Bi3AsSeTe5 (space group Cm) was studied in mBJ (remark: doubtful), where its hole eff. mass (directional harmonic avg.) equals 0.406 m_0.
Within SevenNet-l3i5 (machine-learned potential), HfTiO2 (space group P-6) is found to have a G_VRH of 99.35 GPa, a Young's modulus E in the Hill approximation of 258.8 GPa, a c11 of 304.3 GPa, a c12 of 160.0 GPa, a c13 of 150.8 GPa and a c33 of 456.5 GPa.